Computed values

- chalcopyrite ZnGeAs2 (I-42d): MACE-MPA-0 (machine-learned potential) formation enthalpy -0.17 eV/atom; vs lab value: formation enthalpy -73.2 kJ/mol